First-principles data

Within DFT (r2SCAN), FeCa$_{4}$N$_{4}$ in Ibca is found to have an electron effective mass m$_{n}$* (density of states) of 8.9 m_e, a conduction-band effective DOS at room temperature of 6.7e+20 cm⁻³, an energy of the next same-spin conduction band above the lowest conduction band of 0.00 eV, an effective mass of holes of 1.9 m_e, a density of states effective mass of holes of 2.3 m_e and a N$_{V}$ (300 K) of 8.7e+19 cm⁻³.
Sc2Se3 in R-3c was studied in DFT (r2SCAN), where its electron effective mass m$_{n}$* (density of states) equals 4.8 m_e, its conduction-band effective DOS at room temperature equals 2.7e+20 cm⁻³, its splitting between the lowest and second-lowest conduction bands equals 0.00 eV, its effective mass of holes equals 0.46 m_e, its density of states effective mass of holes equals 0.47 m_e and its N$_{V}$ (300 K) equals 8.1e+18 cm⁻³.
Within DFT (r2SCAN), V$_{2}$Nb$_{2}$SrO$_{11}$ in R-3m is found to have an electron effective mass m$_{n}$* (density of states) of 1.8 m_e, a conduction-band effective DOS at room temperature of 6.2e+19 cm⁻³, a splitting between the lowest and second-lowest conduction bands of 0.00 eV, an effective mass of holes of 2.2 m_e, a density of states effective mass of holes of 3.3 m_e and a N$_{V}$ (300 K) of 1.5e+20 cm⁻³.
Within DFT (r2SCAN), VBiEu$_{2}$O$_{6}$ in Cmc2$_{1}$ is found to have an electron effective mass m$_{n}$* (density of states) of 5.7 m_e, a conduction-band effective DOS at room temperature of 3.4e+20 cm⁻³, an energy of the next same-spin conduction band above the lowest conduction band of 0.01 eV, a separation between the spin-up and spin-down conduction band minima of 0.42 eV, an effective mass of holes of 13 m_e and a density of states effective mass of holes of 5.6 m_e.
HoPmK$_{2}$Te$_{4}$ in P2/m was studied in r2SCAN+rVV10, where its electron effective mass m$_{n}$* (density of states) equals 1.0 m_e, its conduction-band effective DOS at room temperature equals 2.5e+19 cm⁻³, its splitting between the lowest and second-lowest conduction bands equals 0.02 eV, its effective mass of holes equals 0.52 m_e, its density of states effective mass of holes equals 1.0 m_e and its N$_{V}$ (300 K) equals 2.5e+19 cm⁻³.
Ca2CdP2 in Cmc21 was studied in DFT (r2SCAN), where its electron effective mass m$_{n}$* (density of states) equals 0.76 m_e, its conduction-band effective DOS at room temperature equals 1.7e+19 cm⁻³, its splitting between the lowest and second-lowest conduction bands equals 0.00 eV, its effective mass of holes equals 0.51 m_e, its density of states effective mass of holes equals 0.63 m_e and its N$_{V}$ (300 K) equals 1.3e+19 cm⁻³.
SnCs$_{3}$PSe$_{7}$ in P-1 was studied in r2SCAN+rVV10, where its electron effective mass m$_{n}$* (density of states) equals 1.8 m_e, its conduction-band effective DOS at room temperature equals 5.9e+19 cm⁻³, its splitting between the lowest and second-lowest conduction bands equals 0.10 eV, its effective mass of holes equals 18 m_e, its density of states effective mass of holes equals 9.9 m_e and its N$_{V}$ (300 K) equals 7.8e+20 cm⁻³.
SrGd2Co2O7 in P21 was studied in r2SCAN+U, where its electron effective mass m$_{n}$* (density of states) equals 6.9 m_e, its conduction-band effective DOS at room temperature equals 4.5e+20 cm⁻³, its energy of the next same-spin conduction band above the lowest conduction band equals 0.08 eV, its effective mass of holes equals 0.35 m_e, its density of states effective mass of holes equals 0.73 m_e and its N$_{V}$ (300 K) equals 1.6e+19 cm⁻³.
Tl3In3SnBr8 in R-3m was studied in r2SCAN+rVV10, where its electron effective mass m$_{n}$* (density of states) equals 0.30 m_e, its conduction-band effective DOS at room temperature equals 4.1e+18 cm⁻³, its splitting between the lowest and second-lowest conduction bands equals 0.14 eV, its effective mass of holes equals 0.43 m_e, its density of states effective mass of holes equals 0.78 m_e and its N$_{V}$ (300 K) equals 1.7e+19 cm⁻³.
Nb$_{3}$Pb$_{2}$RbO$_{10}$ in P4/mmm was studied in DFT (r2SCAN), where its electron effective mass m$_{n}$* (density of states) equals 0.95 m_e, its conduction-band effective DOS at room temperature equals 2.3e+19 cm⁻³, its splitting between the lowest and second-lowest conduction bands equals 0.07 eV, its effective mass of holes equals 0.77 m_e, its density of states effective mass of holes equals 1.8 m_e and its N$_{V}$ (300 K) equals 6.3e+19 cm⁻³.
PuSrCsCl$_{6}$ in P-31c was studied in r2SCAN+rVV10, where its electron effective mass m$_{n}$* (density of states) equals 17 m_e, its conduction-band effective DOS at room temperature equals 1.7e+21 cm⁻³, its energy of the next same-spin conduction band above the lowest conduction band equals 0.00 eV, its separation between the spin-up and spin-down conduction band minima equals 1.65 eV, its density of states effective mass of holes equals 23 m_e and its N$_{V}$ (300 K) equals 2.8e+21 cm⁻³.
Ni$_{2}$Fe$_{3}$VP$_{6}$O$_{24}$ in R3 was studied in r2SCAN+U, where its electron effective mass m$_{n}$* (density of states) equals 19 m_e, its conduction-band effective DOS at room temperature equals 2.1e+21 cm⁻³, its energy of the next same-spin conduction band above the lowest conduction band equals 0.14 eV, its separation between the spin-up and spin-down conduction band minima equals 0.01 eV, its effective mass of holes equals 3.3 m_e and its density of states effective mass of holes equals 4.4 m_e.
Sc$_{2}$BaS$_{4}$ in Pnma was studied in DFT (r2SCAN), where its electron effective mass m$_{n}$* (density of states) equals 0.72 m_e, its conduction-band effective DOS at room temperature equals 1.5e+19 cm⁻³, its splitting between the lowest and second-lowest conduction bands equals 0.21 eV, its effective mass of holes equals 0.87 m_e, its density of states effective mass of holes equals 1.2 m_e and its N$_{V}$ (300 K) equals 3.3e+19 cm⁻³.
HfSnSe3 in Pnma was studied in r2SCAN+rVV10, where its electron effective mass m$_{n}$* (density of states) equals 2.1 m_e, its conduction-band effective DOS at room temperature equals 7.5e+19 cm⁻³, its splitting between the lowest and second-lowest conduction bands equals 0.00 eV, its effective mass of holes equals 0.64 m_e, its density of states effective mass of holes equals 1.1 m_e and its N$_{V}$ (300 K) equals 2.9e+19 cm⁻³.
Within DFT (r2SCAN), Mg$_{2}$K$_{2}$PoO$_{6}$ in C2/m is found to have an electron effective mass m$_{n}$* (density of states) of 0.74 m_e, a conduction-band effective DOS at room temperature of 1.6e+19 cm⁻³, a splitting between the lowest and second-lowest conduction bands of 3.75 eV, an effective mass of holes of 5.0 m_e, a density of states effective mass of holes of 4.8 m_e and a N$_{V}$ (300 K) of 2.6e+20 cm⁻³.
TiCu$_{2}$K$_{2}$Te$_{4}$ in C222 was studied in r2SCAN+rVV10, where its electron effective mass m$_{n}$* (density of states) equals 0.91 m_e, its conduction-band effective DOS at room temperature equals 2.2e+19 cm⁻³, its splitting between the lowest and second-lowest conduction bands equals 0.33 eV, its effective mass of holes equals 0.66 m_e, its density of states effective mass of holes equals 0.69 m_e and its N$_{V}$ (300 K) equals 1.4e+19 cm⁻³.
Within r2SCAN+rVV10, LiK$_{4}$Rb$_{3}$Cl$_{8}$ in C2/m is found to have an electron effective mass m$_{n}$* (density of states) of 0.46 m_e, a conduction-band effective DOS at room temperature of 7.9e+18 cm⁻³, a splitting between the lowest and second-lowest conduction bands of 1.09 eV, an effective mass of holes of 4.2 m_e, a density of states effective mass of holes of 6.2 m_e and a N$_{V}$ (300 K) of 3.9e+20 cm⁻³.
Within DFT (r2SCAN), strontium hydroxide iodide in C2/m is found to have an electron effective mass m$_{n}$* (density of states) of 0.33 m_e, a conduction-band effective DOS at room temperature of 4.8e+18 cm⁻³, a splitting between the lowest and second-lowest conduction bands of 1.43 eV, an effective mass of holes of 1.4 m_e, a density of states effective mass of holes of 3.8 m_e and a N$_{V}$ (300 K) of 1.8e+20 cm⁻³.
Within DFT (r2SCAN), BeCaPF in P4/nmm is found to have an electron effective mass m$_{n}$* (density of states) of 0.75 m_e, a conduction-band effective DOS at room temperature of 1.6e+19 cm⁻³, a splitting between the lowest and second-lowest conduction bands of 0.39 eV, an effective mass of holes of 0.51 m_e, a density of states effective mass of holes of 3.6 m_e and a N$_{V}$ (300 K) of 1.7e+20 cm⁻³.
cubic zirconia was studied in DFT (r2SCAN), where its electron effective mass m$_{n}$* (density of states) equals 1.7 m_e, its conduction-band effective DOS at room temperature equals 5.7e+19 cm⁻³, its splitting between the lowest and second-lowest conduction bands equals 0.00 eV, its effective mass of holes equals 0.73 m_e, its density of states effective mass of holes equals 2.9 m_e and its N$_{V}$ (300 K) equals 1.2e+20 cm⁻³.
Within r2SCAN+rVV10, C$_{2}$H$_{11}$N$_{2}$O$_{4}$P in P2$_{1}$/c is found to have an electron effective mass m$_{n}$* (density of states) of 1.8 m_e, a conduction-band effective DOS at room temperature of 5.9e+19 cm⁻³, a splitting between the lowest and second-lowest conduction bands of 0.23 eV, an effective mass of holes of 48 m_e, a density of states effective mass of holes of 19 m_e and a N$_{V}$ (300 K) of 2.1e+21 cm⁻³.
Within r2SCAN+rVV10, ScBa$_{3}$P$_{3}$ in Pnma is found to have an electron effective mass m$_{n}$* (density of states) of 2.1 m_e, a conduction-band effective DOS at room temperature of 7.7e+19 cm⁻³, a splitting between the lowest and second-lowest conduction bands of 0.00 eV, an effective mass of holes of 2.8 m_e, a density of states effective mass of holes of 3.1 m_e and a N$_{V}$ (300 K) of 1.4e+20 cm⁻³.
Within r2SCAN+rVV10, LaKSe$_{2}$ in R-3m is found to have an electron effective mass m$_{n}$* (density of states) of 1.6 m_e, a conduction-band effective DOS at room temperature of 4.9e+19 cm⁻³, a splitting between the lowest and second-lowest conduction bands of 1.01 eV, an effective mass of holes of 1.2 m_e, a density of states effective mass of holes of 2.1 m_e and a N$_{V}$ (300 K) of 7.7e+19 cm⁻³.
Within DFT (r2SCAN), Mg$_{3}$H$_{5}$F in P2/m is found to have an electron effective mass m$_{n}$* (density of states) of 0.81 m_e, a conduction-band effective DOS at room temperature of 1.8e+19 cm⁻³, a splitting between the lowest and second-lowest conduction bands of 0.16 eV, an effective mass of holes of 2.2 m_e, a density of states effective mass of holes of 5.0 m_e and a N$_{V}$ (300 K) of 2.8e+20 cm⁻³.